DFT results

Calculations on Na3LaCl6 (No. 148) with r2SCAN+rVV10 yield a harmonic average of the effective mass of holes over crystal directions of 2.920 m0.
With vdW-DF-cx, we obtain for Ta2N (ditantalum nitride) (No. 162) a density of states N(E) averaged over approximately EF ± 0.2 eV of 0.334 states/eV per atom.
With MACE-MPA-0 (machine-learned potential), we obtain for MnCoAl (P4/nmm) a mean atomic volume of 11.5 Å³/atom.
Calculations on Be2HgZnTeSe3 (No. 8) with PBEsol yield an effective mass of electrons of 0.11 m0.
Calculations on Y2Cr3Al (R-3m) with HSE06 (remark: doubtful: it includes the strain energy of another functional's geometry) yield an E_form of 0.80 eV per atom.
With SOGGA, we obtain for C substituting for In (site 2 of 2) in In2Te5 (P1) (1 in 8) (remark: doubtful: it includes the strain energy of another functional's geometry) an energy of substitution of 4.50 eV.
Calculations on the (001) surface plane of CsF2 (No. 139) (7.1 Å film) with r2SCAN+SOC yield an electron work function of 7.28 eV.
With PBEsol, we obtain for the (001) surface plane of Hf2CoNi6 (No. 12) (17.8 Å film) a magnetic moment of 0.11 μ_B/atom.
Calculations on the (010) surface plane of La3Pt2Ge4 (No. 12) (4.3 Å film) with HSE06 (remark: doubtful: it includes the strain energy of another functional's geometry) yield a surface energy σ of 1.21 J/m2.
With MACE-MPA-0 (machine-learned potential), we obtain for BaCaScTaO6 (No. 216) an E_form of -3.28 eV per atom.
Calculations on mercury-site gallium (GaHg) (site 3 of 3) in Cd5Hg3Te8 (No. 8) (1 in 9) with WC yield a theoretical energy gap between occupied and unoccupied states of 0.000 eV.
With PBEsol, we obtain for a neutral vacancy on the selenium sublattice (VSe) (site 3 of 3) in a sheet of In2Ga2Se3Te (32-atom cell, from the pure elements) a ΔEf of 1.98 eV.